{"formula": "Sc4RhGa3", "sg": "P4/mmm", "case": "(110) surface, 4.7 Å film", "xc": "HSE06", "computed E_gap [eV]": 0.00}
{"formula": "stannite-type SnHgCu2Te4", "case": "substitutional Zn on the Cu site, substituted fraction x = 1/8", "xc": "mBEEF", "remark": "doubtful: it includes the strain energy of another functional's geometry", "substitution energy E_sub [eV]": -0.16}
{"formula": "Sn4Pd2Ir", "case": "(10-11)-oriented film, thickness ≈ 11 Å, indices referred to the ordered cell, Pb substituted for the outermost Sn", "xc": "PBEsol", "mean NN distance [Å]": 2.671, "vertical distance between the top and bottom atoms [Å]": 9.544, "distance from a substituted site to the nearest host atom in the film [Å]": 2.737}
{"formula": "PtAu4Ag4", "sg": "I4/mmm", "case": "(001) surface, 6.2 Å film", "xc": "PBEsol", "surface energy σ [J m-2]": 1.27}
{"formula": "NiCo3", "sg": "P-6m2", "xc": "PET-OMat-S (machine-learned potential)", "atomic volume [Å³/atom]": 10.8}
{"formula": "Zn2HgTe3", "sg": "I-4m2", "case": "(100) surface, 8.8 Å thick film", "xc": "HSE12", "remark": "doubtful: it includes the strain energy of another functional's geometry", "surface energy σ [J m-2]": 0.22}
{"formula": "Zn5CdS5Se", "sg": "R3", "case": "neutral antisite Se on the Zn sublattice (site 2 of 3), 24-atom supercell, elemental reference states", "xc": "AM05", "remark": "doubtful: it includes the strain energy of another functional's geometry", "E_f [eV]": 3.23}
{"formula": "Sn2V2SSe7", "sg": "Cm", "case": "substitutional P on the Se site (site 5 of 7), dopant: P, 14.3%", "xc": "r2SCAN", "near-Fermi-level density of states (DOS, window half-width ≈ 0.4 eV) [states/eV per atom]": 0.488, "spin polarization near the Fermi level [%]": 42.18, "total magnetic moment per cell [Bohr magnetons]": 2.499, "maximum spin magnetic moment on a single atom [Bohr magnetons]": 1.659}